Crystal; Symmetry; System; Theory; Result; measured
KAg3O2; Fd-3m; -; an independent-particle absorption spectrum (r2SCAN, shifted to HSE06's gap); "electronic permittivity by independent particles 6.01; long-wave birefringence by independent particles 0.000; long-wave refractive index by independent particles 2.45; spread of the onset of absorption between polarisations 0.00 eV; calculated height of the onset of absorption above the band gap 0.29 eV"; -
LiInSnSe4; I-4; -; r2SCAN+rVV10 with independent particles and r2SCAN+rVV10's gap; "electronic permittivity by independent particles 7.00; spread of the onset of absorption between polarisations 0.03 eV"; -
Te2Se; P3m1; -; r2SCAN with independent particles and optB86b-vdW's gap; "electronic permittivity by independent particles 92.01; spread of the onset of absorption between polarisations 0.01 eV"; -
chalcopyrite CuGaTe2; -; -; r2SCAN+rVV10 with independent particles and HSE06's gap; "electronic permittivity by independent particles 10.16; spread of the onset of absorption between polarisations 0.03 eV; limiting solar efficiency of a film 500 nm thick 30.6 %; absorption coefficient at 589 nm 7.45 per μm"; electronic permittivity 8 (298 K, from refractive index squared)
trigonal GeSb2Te4; -; -; r2SCAN+D4 with independent particles and r2SCAN+D4's gap; "electronic permittivity by independent particles 39.86; spread of the onset of absorption between polarisations 0.02 eV"; -
Zr2SnO5; P21/c; -; r2SCAN with independent particles and HSE06's gap; "electronic permittivity by independent particles 5.38; Abbe number 12.8; spread of the onset of absorption between polarisations 0.02 eV; limiting solar efficiency of a film 500 nm thick 1.8 %; absorption coefficient at 589 nm 0.00 per μm"; -
CaAl2Se4; I422; -; r2SCAN with independent particles and G0W0's gap; "electronic permittivity by independent particles 5.04; Abbe number 22.2; spread of the onset of absorption between polarisations 0.05 eV; absorption coefficient at 230 nm 19.01 per μm"; -
Zn2SbBF4; P212121; -; r2SCAN+rVV10 with independent particles and HSE06's gap; "electronic permittivity by independent particles 4.18; Abbe number 11.1; spread of the onset of absorption between polarisations 0.19 eV; absorption coefficient at 589 nm 0.00 per μm"; -
monoclinic GaTe; C2/m; gap: HSE06, wavelength: 589, thickness: 500; r2SCAN+rVV10 with independent particles and HSE06's gap; electronic permittivity by independent particles 8.94; electronic permittivity 6.2
B2CN2; Cm; -; r2SCAN+rVV10 with independent particles and HSE06's gap; "electronic permittivity by independent particles 5.26; spread of the onset of absorption between polarisations 1.94 eV; limiting solar efficiency of a film 500 nm thick 19.0 %; absorption coefficient at 589 nm 0.00 per μm"; -
LuGaF6; R-3; gap: HSE06, wavelength: 589, thickness: 500; r2SCAN with independent particles and HSE06's gap; electronic permittivity by independent particles 2.02; -
KMoAsO6; P312; -; r2SCAN with independent particles and HSE06's gap; "electronic permittivity by independent particles 4.08; Abbe number 14.6; spread of the onset of absorption between polarisations 0.31 eV; limiting solar efficiency of a film 500 nm thick 2.3 %; absorption coefficient at 589 nm 0.00 per μm"; -
InBr3; C2/m; -; r2SCAN+rVV10 with independent particles and HSE06's gap; "electronic permittivity by independent particles 4.00; Abbe number 20.8; spread of the onset of absorption between polarisations 0.14 eV; limiting solar efficiency of a film 500 nm thick 0.2 %; absorption coefficient at 589 nm 0.00 per μm"; -
ScAc3O6; R3; -; an independent-particle absorption spectrum (r2SCAN, shifted to HSE06's gap); "electronic permittivity by independent particles 4.06; spread of the onset of absorption between polarisations 0.01 eV; absorption coefficient at 589 nm 0.00 per μm; birefringence at 589 nm 0.015; calculated height of the onset of absorption above the band gap 0.46 eV"; -
SrAl2Se4; I422; -; r2SCAN with independent particles and G0W0's gap; "electronic permittivity by independent particles 4.73; Abbe number 23.5; spread of the onset of absorption between polarisations 0.02 eV; absorption coefficient at 230 nm 18.44 per μm"; -
MgAl2Te4; R-3m; -; r2SCAN+rVV10 with independent particles and HSE06's gap; "electronic permittivity by independent particles 7.09; limiting solar efficiency of a film 500 nm thick 16.0 %; absorption coefficient at 589 nm 1.01 per μm"; -
Ba3CaMoO7; P21; -; r2SCAN with independent particles and HSE06's gap; "electronic permittivity by independent particles 4.30; Abbe number 18.6; spread of the onset of absorption between polarisations 0.10 eV; limiting solar efficiency of a film 500 nm thick 0.6 %; absorption coefficient at 589 nm 0.00 per μm"; -
K4HfTe4; Pnma; -; r2SCAN+rVV10 with independent particles and HSE06's gap; "electronic permittivity by independent particles 4.42; Abbe number 8.4; spread of the onset of absorption between polarisations 0.08 eV; absorption coefficient at 589 nm 0.00 per μm"; -
ThOTe; P4/nmm; -; an independent-particle absorption spectrum (r2SCAN, shifted to HSE06's gap); "electronic permittivity by independent particles 9.55; long-wave birefringence by independent particles 0.185; long-wave refractive index by independent particles 3.09; calculated height of the onset of absorption above the band gap 0.68 eV"; -
NaCaTaS4; Pnma; -; r2SCAN+rVV10 with independent particles and HSE06's gap; "electronic permittivity by independent particles 4.62; Abbe number 13.1; spread of the onset of absorption between polarisations 0.09 eV; absorption coefficient at 589 nm 0.00 per μm"; -
InOI; Pmmn; -; r2SCAN+rVV10 with independent particles and HSE06's gap; "electronic permittivity by independent particles 4.73; spread of the onset of absorption between polarisations 0.57 eV; limiting solar efficiency of a film 500 nm thick 10.1 %; absorption coefficient at 589 nm 0.00 per μm"; -
AlGeSe; R-3m; gap: own, wavelength: 589, thickness: 500; r2SCAN with independent particles and r2SCAN's gap; electronic permittivity by independent particles 8.10; -
Li2CaTeI2; R3m; -; r2SCAN+rVV10 with independent particles and HSE06's gap; "electronic permittivity by independent particles 4.08; Abbe number 18.7; spread of the onset of absorption between polarisations 0.03 eV; absorption coefficient at 589 nm 0.00 per μm"; -
CsNbO2F2; P4/mmm; gap: HSE06, wavelength: 589, thickness: 500; r2SCAN+rVV10 with independent particles and HSE06's gap; electronic permittivity by independent particles 3.63; -